## C26H24Cl6N2O2Pt (space group P-1, triclinic)
r²SCAN+rVV10 shifted to the HSE06 gap results
refractive index at long wavelengths: 1.96
electronic permittivity: 3.86
refractive index at 589 nm: 2.08
birefringence at long wavelengths: 0.453
birefringence at 589 nm: 0.564
Abbe number: 9.3

## lithium scandium plutonium sulfide (Li4Sc3PuS8) (space group R-3m, rhombohedral)
r2SCAN meta-GGA results
mean electron effective mass: 0.76 electron masses

## intermetallic Zr7Rh2Pt2 (space group Imm2, orthorhombic)
r2SCAN meta-GGA results
formation energy: -0.69 eV per atom

## intermetallic Fe4Rh3 (space group I4/mmm, tetragonal)
r2SCAN meta-GGA results
nearest neighbours (Fe–Fe): 2.53 Å
nearest neighbours (Fe–Rh): 2.53 Å